Task: estimate the TASK result for an N-Ga3 dangling bond near the polar GaN/SiO2 interfaces (1.1 Å inside GaN from interface 2, SiO2/GaN on the (000-1) N face) (remark: one site in one model; the same calculation in HSE06 failed its lab check on Si and SiC).
Answer: (0/-1) charge transition level above the VBM of GaN 1.08 eV

Q: What does HSE06 give for a Ga vacancy near the interface of Al2O3 on GaN(0001) (6.1 Å deep in GaN from interface 1, the Ga-polar (0001) face of GaN in contact with Al2O3, 4-fold N coordinated) (remark: one site in one model; a metastable level; a broken-symmetry spin state; this method missed its lab check)?
A: The (+1/0) charge transition level above the VBM of GaN is 0.72 eV, the (+1/0) charge transition level below the CBM of GaN is 2.49 eV, the (+1/0) charge transition level above the VBM of amorphous Al2O3 is 1.09 eV and the trap depth below the conduction band of amorphous Al2O3, +1/0 transition is 4.34 eV.

Task: estimate the TASK result for an N vacancy near the interface of Si3N4 on the polar faces of GaN (5.3 Å deep in a-Si3N4 on N-face GaN (000-1), interface 2, 3 Si neighbours) (remark: one site in one model; includes a wider rearrangement of the stack; the defect moves or rebonds away from this site; not converged with the cell's size; the same calculation in HSE06 missed its lab check).
Answer: (+3/+1) charge transition level above the VBM of GaN 1.27 eV

Q: What does TASK give for an N vacancy in the interfacial region of pseudomorphic Al0.5Ga0.5N on GaN(0001) (6.2 Å deep in GaN from interface 2, the N-polar (000-1) face of GaN in contact with Al0.5Ga0.5N, 4-fold Ga coordinated) (remark: one site in one model; the same calculation in HSE06 missed its lab check)?
A: The (+1/0) charge transition level above the VBM of GaN is 2.70 eV and the (0/-1) charge transition level above the VBM of GaN is 2.73 eV.

Q: What does HISS give for an H interstitial near the interface of pseudomorphic Al0.25Ga0.75N with GaN(0001) (0.1 Å into the Al0.25Ga0.75N from interface 2, the N face, (000-1), of GaN against Al0.25Ga0.75N, bonded to 1 Ga + 1 N at charge +1, bonded to 1 Al + 2 Ga at charge -1) (remark: one site in one model; one charge is only metastable; the same calculation in HSE06 missed its lab check)?
A: The (+1/0) charge transition level above the VBM of GaN is 4.20 eV.